DFT results

With r²SCAN, we obtain for the (10-10) face of Y3MnGaS7 (yttrium manganese gallium sulfide) (P6_3) (top layer a half-occupied layer of Mn, then S) a directionally averaged tensile surface stress of -0.1 N/m.